DFT results

We ran r2SCAN+rVV10 on triclinic Ag2BaGeSe3S (P1) and found that its root-mean-square displacement of Ag along one axis at 298 K is 0.176 Å, its root-mean-square displacement of Ba along one axis at 298 K is 0.118 Å, its root-mean-square displacement of Ge along one axis at 298 K is 0.103 Å, its root-mean-square displacement of Se along one axis at 298 K is 0.117 Å and its root-mean-square displacement of S along one axis at 298 K is 0.119 Å.

When Ag2In2Te3S (C2) is calculated with r2SCAN+rVV10, the root-mean-square displacement of Ag along one axis at 298 K is 0.190 Å, the root-mean-square displacement of In along one axis at 298 K is 0.136 Å, the root-mean-square displacement of Te along one axis at 298 K is 0.138 Å and the root-mean-square displacement of S along one axis at 298 K is 0.135 Å.

When orthorhombic WSrON2 (Pca21) is calculated with r²SCAN, the root-mean-square displacement of Sr along one axis at 298 K is 0.081 Å, the root-mean-square displacement of W along one axis at 298 K is 0.055 Å, the root-mean-square displacement of O along one axis at 298 K is 0.088 Å and the root-mean-square displacement of N along one axis at 298 K is 0.081 Å.

When monoclinic zinc iodate (P21) is calculated with r²SCAN, the root-mean-square displacement of Zn along one axis at 298 K is 0.104 Å, the root-mean-square displacement of I along one axis at 298 K is 0.092 Å and the root-mean-square displacement of O along one axis at 298 K is 0.122 Å.

We ran r2SCAN+U on tetragonal holmium chromate (I4122) and found that its root-mean-square displacement of Ho along one axis at 298 K is 0.067 Å, its root-mean-square displacement of Cr along one axis at 298 K is 0.065 Å and its root-mean-square displacement of O along one axis at 298 K is 0.094 Å.

We ran r²SCAN on monoclinic MnZn2Se3 (Cc) and found that its root-mean-square displacement of Zn along one axis at 298 K is 0.118 Å, its root-mean-square displacement of Mn along one axis at 298 K is 0.118 Å and its root-mean-square displacement of Se along one axis at 298 K is 0.104 Å.

We ran r2SCAN+U on monoclinic V3Ba2O9 (P21) and found that its root-mean-square displacement of Ba along one axis at 298 K is 0.106 Å, its root-mean-square displacement of V along one axis at 298 K is 0.082 Å and its root-mean-square displacement of O along one axis at 298 K is 0.117 Å.

We ran r2SCAN+rVV10 on rhombohedral TiP2Se6 (R3) and found that its root-mean-square displacement of Ti along one axis at 298 K is 0.105 Å, its root-mean-square displacement of P along one axis at 298 K is 0.102 Å and its root-mean-square displacement of Se along one axis at 298 K is 0.116 Å.